With DFT (PBE), we obtain for neutral Ga_Al in ordered Ga0.5Al0.5Sb [R3m] (simulation box of 28 atoms) an average outward displacement of the defect's nearest neighbors of -0.004 Å and a max. displacement of host atoms of 0.004 Å. Calculations on a thin film exposing the (010) face of Fe-Co compound Fe2Co (thickness ≈ 8 Å, indexed as {110} in the underlying cubic cell, Mn substituted for the outermost Fe) with DFT (r2SCAN) yield a work function Φ of 4.69 eV. Calculations on a sheet of BiSbSeTe2 [P21/m] (2 layers) with HSE06@PBE yield an ionization potential of 5.08 eV. Calculations on TaW3C4 [Pm-3m] with PET-OMAD-S (machine-learned potential) yield a bulk modulus K of 352 GPa. Calculations on Ge7C [P-43m] with PET-OMat-S (machine-learned potential) yield a Hill-averaged shear modulus GH of 43.38 GPa, a Young's modulus E in the Hill approximation of 107.9 GPa, a highest zone-center phonon frequency of the computed cell of 494.7 cm-1, an alloy formation energy referenced to the Fd-3m phases of carbon and germanium of 292.9 meV atom⁻¹, a polycrystalline Poisson's ratio ν (Hill average) of 0.244 and an empirically estimated Vickers hardness of 6.550 GPa. Calculations on Zr3InN4 (zirconium indium nitride) [Pm-3m] with PET-MAD-S 1.6 (machine-learned potential) yield an E_form of -1.39 eV per atom. Calculations on an atomically thin sheet of ordered GaSe0.25S0.75 [Cm] (layer count 2) with r²SCAN+D3(BJ) yield a conduction-band effective mass of 0.24 mₑ. With DFT (LDA), we obtain for the (001) surface of HfZr2N3 [I4/mmm] (6.9 Å film) a near-Fermi-level density of states (DOS, window half-width ≈ 0.2 eV) of 0.345 states/eV per atom.